According to rev-vdW-DF2, CH3N(CH2)CH2CH(CH3)O adsorbed on Ni(111) has a shortest C–Ni bond length between adsorbate and surface of 1.97 Å, a shortest N–Ni bond length between adsorbate and surface of 2.02 Å, a shortest O–Ni bond length between adsorbate and surface of 1.95 Å, a longest C-N bond length in the adsorbate of 1.49 Å, a max. C-C bond length (adsorbate) of 1.53 Å and an internal C-O bond length of the adsorbate of 1.44 Å.
At the rev-vdW-DF2 level, adsorbed CCHCHCC on Al/Ni-terminated NiAl(110) shows a shortest C–Ni bond length between adsorbate and surface of 1.97 Å, a shortest C–Al bond length between adsorbate and surface of 2.09 Å, a max. C-C bond length (adsorbate) of 1.44 Å and a longest C-H bond length in the adsorbate of 1.10 Å.